Computed values

Crystal	Space group	Method	Remark	Result
Rb2Cd2SnTe4	C2/m, monoclinic	DFT (LDA)	doubtful	hole conductivity effective mass (directional harmonic mean) 0.615 m0
ZrTaNbSi6	P2, monoclinic	PET-OMAD-S (machine-learned potential)	-	bulk modulus B 153 GPa
K4Li4Te3Se	Pm, monoclinic	DFT-PBEsol	-	bulk modulus B 23 GPa
TeOCl2	Pca21	rVV10	without LO-TO splitting	highest phonon wavenumber at q = 0 (without LO–TO splitting) 638 cm⁻¹